Simulation summary

Formula	Space group	System	Theory	Remark	Result
CuPt-ordered InGaSb2	-	at 2 GPa	DFT (PBE)	-	lowest optical phonon at the zone centre (negative if imaginary) 34.36 cm⁻¹
HfNI	-	sheet	DFT (PBEsol)	without LO-TO splitting	top optical phonon 642 cm⁻¹
monoclinic Pd2Ni2GeSi3	Pm	+2% biaxial strain in the (001) plane	AM05	-	volume 13.8 Å³ per atom
trigonal CoNi7Si4	P-3m1	-	revPBE	-	energy of formation -0.44 eV per atom